{"formula": "Sn at the coincidence-lattice interface between Rh(111) and Si-terminated 3C-SiC(111)", "case": "one solute atom per 0.75 nm², matched at 4:3 surface cells, rotated by 30°, SiC strained by 0.7% and 0.7%", "xc": "r2SCAN", "remark": "not checked against measurements; an idealized interface, with no sites tried inside the SiC; the conductor would break within itself first", "E_seg,FS (solute, bulk Rh substitutional site to Rh fracture surface, negative if bound) [eV]": -1.39}